First-principles data

beta-O2Se, H_i defect by r2SCAN+rVV10 with HSE06 band edges (remark: The perfect crystal gains by a distortion that a defect or a carrier set off in another calculation, so it is probably unstable at 0 K, and these numbers are for the undistorted form) → PL FWHM (300 K, hole capture, initial charge 0) 0.75 eV